r²SCAN+U gives PbCdCoO4 (space group Imma) a mean local plus induced spin moment per Co atom of 3 μB. r2SCAN meta-GGA predicts that MnRh (space group Cmmm) has a total magnetic moment per atom of 0.61 μ_B/atom. r²SCAN+U predicts that AgCoF4 (space group P21/c) has an electron DOS mass mde of 14 m_e, a Nc at 300 K of 1.3e+21 per cm³, an energy difference from the first conduction band to the next with the same spin of 0.38 eV, a valence-band hole effective mass of 2.5 m_e, a hole DOS mass mdh of 4.2 m_e and a VB effective density of states at 300 K of 2.2e+20 per cm³. r2SCAN meta-GGA gives LaMg2In (space group F-43m) a formation energy from the elements of -0.33 eV per atom. r2SCAN meta-GGA gives CaY3Mg6 (space group P21/m) a DOS at EF of 0.65 per eV per atom. r2SCAN meta-GGA predicts that La3Pt4Zn7 (space group C2/m) has a volume-normalised absorption cross-section of a small spherical particle in water over 400–700 nm of 20 μm²/μm³ and a volume-normalised absorption cross-section of a small spherical particle in water over 700–1350 nm of 4.7 μm²/μm³. r2SCAN meta-GGA predicts that Ti12GaSn3 (space group Pmmm) has a smallest titanium–titanium separation d_min of 2.47 Å, a shortest Ti–Ga bond length of 2.84 Å and a shortest Ti–Sn bond length of 2.90 Å. r²SCAN + SOC predicts that HgCdBr3 (space group C2/m) has a spin-orbit-induced spin splitting in the valence band of 0.00 meV, a linear spin-splitting coefficient for holes of 0.00 eV Å, a conduction band spin-splitting energy of 0.00 meV and a spin-splitting strength α in the conduction band of 0.00 eV Å.